crystal, space group, theory, calculated minimum direct energy gap [eV], calculated E_g (with SOC) [eV]
NaSr3GaSb2Te2, "P21/c, monoclinic", HSE, 1.43, 1.23
Y4C3, I-43d, HSE, 1.14, 1.13